* bare Ru(0001), surface Ru atom (bonded to 9 Ru, and to Cl of the adsorbate; level with the adsorbate-free surface's top heavy atom; one of 2 alike) beside the adsorbed product of the step BCl3 → BCl2* + Cl*, coverage 0.99 per nm²: RPBE ΔSCF on r²SCAN+rVV10 geometries (remark: its lab check passed, but had no case like this; the product may have lower forms) Ru 3d5/2 BE (vs. E_F, one-point calibration to experiment) 279.76 eV, E_B(Ru 3d5/2) − E_B(substrate Ru 3d5/2) -0.24 eV